According to r2SCAN, Sr2BN2F in Pnma, orthorhombic has an avg. on-site spring constant k of Sr of 113 N/m, an avg. on-site spring constant k of B of 586 N/m, an avg. on-site spring constant k of N of 339 N/m and an avg. on-site spring constant k of F of 69 N/m.

At the r2SCAN+U level, Mg2TaMoO6 in R3, rhombohedral shows an avg. on-site spring constant k of Mg of 161 N/m, an avg. on-site spring constant k of Ta of 500 N/m, an avg. on-site spring constant k of Mo of 369 N/m and an avg. on-site spring constant k of O of 219 N/m.

At the r2SCAN level, BaAuSeF in Cmme, orthorhombic shows an avg. on-site spring constant k of Ba of 83 N/m, an avg. on-site spring constant k of Au of 95 N/m, an avg. on-site spring constant k of Se of 117 N/m and an avg. on-site spring constant k of F of 52 N/m.

According to r2SCAN, Cu2InAlSe2S2 in P1, triclinic has an avg. on-site spring constant k of Cu of 58 N/m, an avg. on-site spring constant k of In of 148 N/m, an avg. on-site spring constant k of Al of 177 N/m, an avg. on-site spring constant k of Se of 142 N/m and an avg. on-site spring constant k of S of 154 N/m.

At the r2SCAN level, GeNb3S6 in P6_3/mcm, hexagonal shows an avg. on-site spring constant k of Ge of 33 N/m, an avg. on-site spring constant k of Nb of 290 N/m and an avg. on-site spring constant k of S of 168 N/m.

According to r2SCAN, B8O in Pm, monoclinic has an avg. on-site spring constant k of B of 397 N/m and an avg. on-site spring constant k of O of 475 N/m.

According to r2SCAN+U, Ba2Fe3O8 in P-1, triclinic has an avg. on-site spring constant k of Ba of 98 N/m, an avg. on-site spring constant k of Fe of 380 N/m and an avg. on-site spring constant k of O of 178 N/m.

At the r2SCAN+rVV10 level, CuS2F in C222_1, orthorhombic shows an avg. on-site spring constant k of Cu of 137 N/m, an avg. on-site spring constant k of S of 199 N/m and an avg. on-site spring constant k of F of 86 N/m.